Computed values

With HSE, we obtain for a Pt(Al) center in α-Al2O3 (R-3c) (net charge -3, off-centre Pt in the optimised geometry) a distance from Pt to O (the nearest O among the neighbors of Pt and of its starting site) of 1.95 Å, a stretching force constant between Pt and O (the nearest O among the neighbors of Pt and of its starting site) of 22.4 eV/Å², a distance from Pt to O (the 2nd nearest O among the neighbors of Pt and of its starting site) of 1.98 Å, a stretching force constant between Pt and O (the 2nd nearest O among the neighbors of Pt and of its starting site) of 19.7 eV/Å², a distance from Pt to O (the 3rd nearest O among the neighbors of Pt and of its starting site) of 2.33 Å and a stretching force constant between Pt and O (the 3rd nearest O among the neighbors of Pt and of its starting site) of 4.4 eV/Å².